[r²SCAN+rVV10 shifted to the HSE06 gap] Eu2IBr3 (No. 186): n⊥c (λ = 589 nm) = 1.92, refractive index at 589 nm for light polarized along c = 1.81